{"formula": "Pb2SSe", "sg": "R-3m", "case": "+1.5% biaxial strain in the (0001) plane", "xc": "DFT (PBEsol)", "lowest zone-centre optic mode frequency (negative when imaginary) [cm⁻¹]": 42.72}
{"formula": "ZrSn4S10", "sg": "P-3m1", "xc": "PET-OMat-S+D3(BJ) (machine-learned potential)", "B0 [GPa]": 39}